crystal  space group  method  remark  energy of mixing from AsSeBr and AsSBr in the P21/m structure [meV/atom]
As₄SeS₃Br₄  Cm, No. 8  r²SCAN+D3(BJ)  doubtful: the cell and its end members may not have kept one structure  -2.037